AgCdHgAlS$_{4}$ [Ama2] by DFT (LDA) (remark: doubtful: it includes the strain energy of another functional's geometry) → mixing enthalpy with respect to Ama2 AgCd$_{2}$AlS$_{4}$ and Ama2 AgHg$_{2}$AlS$_{4}$ 1.265 meV atom⁻¹
Ag$_{2}$Cd$_{3}$HgAl$_{2}$S$_{8}$ [Pm] by PBE0 (remark: doubtful: it includes the strain energy of another functional's geometry) → mixing enthalpy with respect to Ama2 AgCd$_{2}$AlS$_{4}$ and Ama2 AgHg$_{2}$AlS$_{4}$ -2.266 meV atom⁻¹